HSE06 at r2SCAN's lattice gives P(In)-P(In) in indium phosphide (InP) (C1-symmetric defect with net charge -2) (remark: further local modes may be missing) a mean distance from P to 3 P neighbours (for one of the defect's two P, 64-site cell, one k-point) of 2.177 Å and a mean distance from P to 2 P neighbours (for the other of the defect's two P, 64-site cell, one k-point) of 2.188 Å.